Simulation summary

crystal & symmetry & case & functional & remark & result \\
\hline
YNi2Ge2 (yttrium nickel germanide) & I4/mmm & niobium dissolved at low concentration & r²SCAN & it replaces Y & solution energy at the solubility limit 1.19 eV; misfit volume ΔV -10.7 Å³ per solute atom \\
open-framework Si (Si24) & - & vacancy, 8f site at (0, 0.03, 0.09) & DD-RSH-CAM & In silicon so small a cell misses the pairing of the vacancy's bonds, so +1 comes out stable, which it isn't, and in r2SCAN the levels were 0.4 eV off & (0/-) thermodynamic transition level above the valence band edge 0.73 eV; (0/-) thermodynamic transition level below the conduction band edge 0.26 eV \\